When orthorhombic Ir5RuV2 [Amm2] is calculated with DFT (r2SCAN), the D(EF) is 0.48 per eV per atom. When cubic Ni6Y12Te [Im-3] is calculated with DFT (r2SCAN), the ε″ (interband, 3 eV) is 12 and the ε″ (interband, 5 eV) is 5.4. We ran DFT (r2SCAN) on orthorhombic Sn3Cd3La2 [Pmmm] and found that its La-5d N(EF) per eV per La atom is 0.75, its La-4f N(EF) per eV per La atom is 0.13, its Cd-4d N(EF) per eV per Cd atom is 0.008, its Sn-5s N(EF) per eV per Sn atom is 0.046 and its Sn-5p N(EF) per eV per Sn atom is 0.34. When orthorhombic InLaO3 [Imma] is calculated with r2SCAN shifted to the HSE06 gap, the energy at which direct absorption first reaches 1 per micrometre is 4.67 eV, the theoretical absorption onset relative to the band gap is 0.45 eV, the energy at which direct absorption first reaches 10 per micrometre is 5.35 eV, the direct absorption coefficient at 589 nm is 0.00 per μm and the ideal PCE at 0.5 μm absorber thickness (direct transitions only) is 0.0 %. When SnGe3Te4 [Pmn21] is calculated with r2SCAN with spin–orbit coupling, the SOC-induced valence-band spin splitting is 15 meV and the conduction band spin-splitting energy is 8 meV. We ran DFT (r2SCAN) on orthorhombic AuHo2 [Pnma] and found that its mean Ho Bader volume is 19.3 Å^3 and its mean Au Bader volume is 37.7 Å^3. We ran DFT (r2SCAN) on SrLaPt10 [Pmmm] and found that its unscreened Drude plasma energy is 4.93 eV, its lowest principal unscreened plasma frequency is 4.33 eV, its plasmonic quality factor −ε1/ε2 at 633 nm is 0.32, its solar energy absorption of an opaque layer is 34 %, its visible light transmission (VLT) through a 10 nm film is 20 % and its spectral width of the indefinite-permittivity range is 0.00 eV. When trigonal Ga7Mg12Ca2 [P-3] is calculated with DFT (r2SCAN), the atomic volume is 21.1 Å³/atom. When Mg4Al5 [P63/mmc] is calculated with DFT (r2SCAN), the L* is 91, the a* is 0.00, the yellowness (b*) is 2 and the C* value in CIELAB color space is 2. We ran DFT (r2SCAN) on trigonal Ag5Ge2O6 [P-31m] and found that its resistivity × MFP, worst axis is 131 ×10⁻¹⁶ Ω m². When orthorhombic InS [Pnnm] is calculated with DFT (r2SCAN), the DOS effective mass md* of the conduction band is 0.69 m₀, the effective density of states for electrons at T = 300 K is 1.4e+19 per cm³, the spacing of the two lowest CBs is 0.48 eV, the hole mass is 0.62 m₀, the density-of-states mass md* for holes is 1.1 m₀ and the hole effective density of states (Nv) at 300 K is 2.7e+19 per cm³. We ran DFT (r2SCAN) on tetragonal Al8Cu4Yb [I4/mmm] and found that its Yb-5d N(EF) per eV per Yb atom is 0.36, its Yb-4f N(EF) per eV per Yb atom is 0.49, its Cu-3d N(EF) per eV per Cu atom is 0.056 and its Al-3p N(EF) per eV per Al atom is 0.16. We ran DFT (r2SCAN) on Cu2Au3Ge [P4/mmm] (remark: elastically unstable) and found that its elastic stiffness constant C11 is 152 GPa, its elastic stiffness constant C12 is 120 GPa, its elastic stiffness constant C13 is 123 GPa, its elastic stiffness constant C33 is 127 GPa, its elastic stiffness constant C44 is -11.0 GPa and its elastic stiffness constant C66 is 32.2 GPa. When rhombohedral MnTlSe2 [R-3m] is calculated with DFT (r2SCAN), the EF-referenced center of mass of the occupied Se 4p partial DOS is -2.94 eV. We ran DFT (r2SCAN) on tetragonal Zn3Pt4PdLa2 [P-4m2] and found that its average QTAIM charge of La is 1.68 e, its average QTAIM charge of Pd is -0.34 e, its average QTAIM charge of Pt is -1.01 e and its average QTAIM charge of Zn is 0.34 e. When AgBi [P63/mmc] is calculated with r2SCAN+rVV10, the L* is 85, the a* is 6, the yellowness (b*) is -2 and the C* value in CIELAB color space is 6.